DFT results

Crystal, System, Method, Remark, Hill bulk modulus [GPa], Hill shear modulus [GPa]
polar orthorhombic (space group No. 29) ZrO₂ co-substituted with La (6.25% of cation sites) and Sc (6.25% of cation sites) plus compensating O-site vacancies (3.12% of O sites), "no applied stress, one SQS realization with cell contents Zr₂₈La₂Sc₂O₆₂", r2SCAN+rVV10, not checked against measurements; a more distorted form of the stress-free polar phase is lower, 197, 89
polar orthorhombic (Pca21) ZrO₂ with Sr on 6.25% of the cation sites and Ta on 12.5% of the cation sites, "no applied stress, one SQS realization with cell contents Zr₂₆Ta₄Sr₂O₆₄", DFT-PBEsol, not checked against measurements, 193, 90
polar orthorhombic (Pca21) HfO2 with Al on 3.12% of the cation sites and H on 1.56% of the anion sites, "stress-free, one quasi-random Hf31AlO63H cell", DFT-HSE06, not checked against measurements, 210, 113
polar orthorhombic (Pca21) Hf0.5Zr0.5O2 with La on 6.25% of the cation sites and Cl on 3.12% of the anion sites, "stress-free, one quasi-random Hf15Zr15La2O62Cl2 cell", DFT-HSE06, not checked against measurements, 184, 99